DFT results

compound & system & functional & remark & O 1s XPS binding energy shift (initial-state approximation) referenced to the mean of all O sites in the defect-free film [eV] & initial-state chemical shift of the O 1s XPS binding energy from the same atom's defect-free value [eV] \\
\hline
InGaZnO$_4$ (amorphous, low density, 5.24 g/cm³) & O atom (bonded to 1 In, 1 Ga and 1 Zn; 2.80 Å from the defect) at an O vacancy holding one H (charge -1; as H on metal; the missing O was bonded to 2 Ga and 2 Zn; nearest metals Ga at 1.8 Å, Zn at 2.5 Å, Ga at 2.9 Å, In at 3.3 Å and Zn at 3.5 Å) & DFT (r2SCAN) & not checked against measurements; a learned potential made the glass; it may ionize in a larger cell; metals trap two of the electrons, and in HSE06 such forms are almost never as stable as charge +1; includes a lasting rearrangement of the glass; without the cell's charged background, about 0.2 eV higher per unit of positive charge; with the core hole its sign may differ & -0.15 & -0.25 \\